Calculated properties

Formula; Symmetry; System; Method; Remark; Result; experiment
PbSi5C2; Amm2; -; HSE06 hybrid DFT; -; lowest zone-center optical phonon frequency (negative if imaginary) 74.69 1/cm; -
scheelite LuVO4; -; -; DFT (PBEsol); -; "lowest zone-center optical phonon frequency (negative if imaginary) 111.2 1/cm; direction-averaged lattice contribution to the thermal conductivity at room temperature 5.522 W/m·K; lattice contribution to the thermal conductivity normal to the c axis at room temperature 5.852 W/m·K; c-axis κ_lat at room temperature 4.862 W/m·K; Tr(κ_L)/3 at room temperature with zero isotopic mass variance 5.524 W/m·K"; "LuVO4 (I41/amd): thermal conductivity 7.5 W/(m K) (single crystal, along a, undoped, approximate literature average); LuVO4 (zircon type, I41/amd): thermal conductivity 9.77 W/(m K) (along c)"
SrCoO6I; P312; on the lattice of SrRhO6I; PBEsol+U; -; lowest zone-center optical phonon frequency (negative if imaginary) 113.0 1/cm; -
ordered Mg0.2Cd0.2Zn0.6Se; R3m; -; r2SCAN meta-GGA; -; "lowest zone-center optical phonon frequency (negative if imaginary) 28.32 1/cm; lattice contribution to the thermal conductivity normal to the c axis at room temperature 7.846 W/m·K; Tr(κ_L)/3 at room temperature with zero isotopic mass variance 6.794 W/m·K"; -
Pb2Ge3C; Cm; at 4 GPa; r2SCAN meta-GGA; -; lowest zone-center optical phonon frequency (negative if imaginary) 38.19 1/cm; -
SrAuSn; P63/mmc; -; WC; doubtful: it relaxed to a cell whose proportions differ from the given one's by over 8%; lowest zone-center optical phonon frequency (negative if imaginary) 33.93 1/cm; -
BaRhCl6; R-3m; -; DFT (PBEsol); -; lowest zone-center optical phonon frequency (negative if imaginary) -41.15 1/cm; -
CuIn3P2Te2; P-4m2; -; PET-OMat-S+D3(BJ) (machine-learned potential); -; lowest zone-center optical phonon frequency (negative if imaginary) 37.78 1/cm; -
K2SrSnTe4; I-42m; -; r2SCAN meta-GGA; -; lowest zone-center optical phonon frequency (negative if imaginary) 50.06 1/cm; -
Sc3Ru2Tl; P4/mmm; -; PET-OMAD-S (machine-learned potential); -; lowest zone-center optical phonon frequency (negative if imaginary) 66.69 1/cm; -
Ti2Ge; P63/mmc; -; PET-OMat-S (machine-learned potential); -; lowest zone-center optical phonon frequency (negative if imaginary) 128.3 1/cm; -
K2ThCu2S4; C2/m; +1.5% biaxial strain in the (100) plane; r2SCAN meta-GGA; -; "lowest zone-center optical phonon frequency (negative if imaginary) 66.82 1/cm; average high-frequency dielectric constant 5.256; direction-averaged n(0) 2.293"; -